TiSiO4 (space group Cmmm)
functional: GGA-PBE
polycrystalline transverse sound velocity: 5.909 km s⁻¹
ΘD (elastic): 926.3 K